Formula; Case; Theory; Remark; Fraction of the bulk out-of-plane polarization retained at the center of the film [%]
polar orthorhombic Hf0.5Zr0.5O2(111) thin film (space group Pca2_1) with platinum (111) top and bottom electrodes shorted together; 6 cation planes thick, ordered alloy, fcc Pt strained to fit the film, abrupt single-domain model, polarization counted from cubic fluorite, with 1 O added for each outermost cation at its top interface, polarized toward the top interface; r2SCAN+rVV10; "not checked against measurements; an electrode reconstructed"; 125
shorted FeCAP made of (001)-oriented Pca21 HfO2 and (111)-oriented, titanium-terminated TiN electrodes; 8 cation planes thick, rock-salt TiN strained to fit the film, abrupt single-domain model, polarization counted from cubic fluorite, with 1 O added for each outermost cation at its top interface, polarized toward the top interface; r2SCAN+rVV10; not checked against measurements; 95
(0001)-oriented wurtzite AlN between shorted (111)-oriented platinum electrodes; 8 cation planes thick, fcc Pt strained to fit the film, abrupt single-domain model, with 1/3 N removed for each outermost cation at its top interface, polarized toward the top interface; r2SCAN+rVV10; "not checked against measurements; an electrode reconstructed"; 96
orthorhombic (Pca2_1) Hf0.5Zr0.5O2(111) ferroelectric capacitor with Ru(0001) electrodes at zero bias; 6 cation planes thick, ordered alloy, hcp Ru strained to fit the film, abrupt single-domain model, polarization counted from cubic fluorite, with Mg in place of all the outermost cations and 1 O removed for each outermost cation at its top interface, polarized away from the top interface; r2SCAN+rVV10; not checked against measurements; 71
(0001)-oriented wurtzite Al0.67Sc0.33N between shorted (111)-oriented platinum electrodes; 8 cation planes thick, ordered alloy (minority cations in zigzag chains), epitaxially strained fcc Pt, ideally abrupt interfaces, single polar domain, Al as the top electrode's first atomic plane, P up, toward the top interface; r2SCAN+rVV10; "not checked against measurements; an electrode reconstructed"; 98
orthorhombic (Pca2_1) HfO2(111) ferroelectric capacitor with Ru(0001) electrodes at zero bias; 6 cation planes thick, hcp Ru strained to fit the film, abrupt single-domain model, polarization counted from cubic fluorite, with 1/2 O added and 1/2 H added for each outermost cation at its top interface, polarized toward the top interface; r2SCAN+rVV10; not checked against measurements; 110
shorted FeCAP made of (001)-oriented Pca21 Hf0.5Zr0.5O2 and (111)-oriented, titanium-terminated TiN electrodes; 8 cation planes thick, ordered alloy, rock-salt TiN strained to fit the film, single domain, polarization counted from cubic fluorite, with Si in place of all the outermost cations at its top interface, polarized toward the top interface; r2SCAN+rVV10; "not checked against measurements; an interface reacted"; 90
a shorted capacitor of wurtzite Al0.67Sc0.33N (0001) between Ru(0001) electrodes; 8 cation planes thick, ordered alloy with zigzag chains of the rarer cation, hcp Ru strained to fit the film, abrupt single-domain model, with 1 N added for each outermost cation at its top interface, polarized away from the top interface; r2SCAN+rVV10; not checked against measurements; 95
(0001)-oriented wurtzite Al0.67Sc0.33N between shorted (110)-oriented molybdenum electrodes; 8 cation planes thick, ordered alloy with zigzag chains of the rarer cation, bcc Mo strained to fit the film, abrupt single-domain model, with 1 N removed and 1 O added for each outermost cation at its top interface, polarized away from the top interface; r2SCAN+rVV10; not checked against measurements; 103
(0001)-oriented wurtzite Al0.67Sc0.33N between short-circuited titanium-terminated TiN(111) electrodes; 8 cation planes thick, ordered alloy with zigzag chains of the rarer cation, rock-salt TiN strained to fit the film, abrupt single-domain model, with 1/3 N removed and 1/3 O added for each outermost cation at its top interface, polarized toward the top interface; r2SCAN+rVV10; "not checked against measurements; the electrode is strained by up to 5.6%"; 101
polar orthorhombic Hf0.5Zr0.5O2(111) thin film (space group Pca2_1) with iridium (111) top and bottom electrodes shorted together; 10 cation layers, ordered cation arrangement, fcc iridium pseudomorphic to the film, single ferroelectric domain, abrupt junctions, P relative to centrosymmetric cubic fluorite; r2SCAN+rVV10; not checked against measurements; 103
(0001)-oriented wurtzite Ga0.67Sc0.33N between shorted (110)-oriented tantalum electrodes; film 8 cation planes thick with zigzag-chain ordering of the minority cation, bcc Ta electrode strained to the film's in-plane lattice, monodomain; r2SCAN+rVV10; "not checked against measurements; the electrode is strained by up to 6.4%; an interface reacted"; 101